Ba3Hf2TiO9 in P-3m1, (01-11) surface, ending in Ba3O3 over Hf2TiO6, from the bulk band edges by HSE -> electron affinity (EA) 0.12 eV
Nb2Ru3Ge2 in R3m, (10-11) surface, ending in Nb over Ru, Ge, Ru, Nb and Ru, from the bulk band edges by r²SCAN -> electron affinity (EA) 3.17 eV
Ag2CdGeTe2Se2 in C2, (100) surface, ending in half a plane of Ag over Te, from the bulk band edges by HSE -> electron affinity (EA) 4.41 eV
chalcopyrite CdSiAs2 in I-42d, (001) surface, ending in half a plane of As over CdSi, from the bulk band edges by HSE -> electron affinity (EA) 4.09 eV; vs measured: CdSiAs2 (chalcopyrite, I-42d): electron affinity 3.85 eV
CaSb2F8 in C2/m, (110) surface, ending in F over F and Sb, from the bulk band edges by r²SCAN+rVV10 -> electron affinity (EA) 1.51 eV
AgBF4 in No. 62, (001) slab, F-terminated, with F and Ag beneath, from the bulk band edges by HSE -> electron affinity (EA) 3.58 eV
Ca2BiO2(AsO4) in No. 36, (130) slab, CaO-terminated, with O beneath, from the bulk band edges by HSE -> electron affinity (EA) 1.54 eV
BaSm2PtO5 in P4/mbm, (100) surface, ending in Sm over 2 O, from the bulk band edges by HSE (remark: 4f levels left out) -> electron affinity (EA) 0.33 eV
C20H28N8Na2NiO6 in No. 2, (001) slab, terminated by N (out of CN), with half a layer of H, C (out of CN), half a layer of H, C, N (out of CN), half a layer of H, H, C, N, C (out of CN) and H beneath, from the bulk band edges by HSE -> electron affinity (EA) 1.74 eV
LaCrO3 in Pm-3m, (210) surface, ending in half a plane of LaO over CrO2, from the bulk band edges by r²SCAN+U -> electron affinity (EA) 1.06 eV
Pr3SbO7 in No. 63, (110) slab, terminated by half a layer of O, with O beneath, from the bulk band edges by r²SCAN (remark: 4f levels left out) -> electron affinity (EA) 2.28 eV
MgNiO3 in No. 148, (01-12) slab, O-terminated, with O and Mg beneath, from the bulk band edges by HSE -> electron affinity (EA) 4.55 eV